CaTeO3 [No. 4]; a photodiode's simulation (drift-diffusion, with HSE06's gap and AMSET on r2SCAN's bands); photodiode bandwidth: 0.26 GHz; bandwidth-efficiency product: 0.13 GHz; saturation current density: 110.5 A/cm²; quantum efficiency at 266 nm: 50 %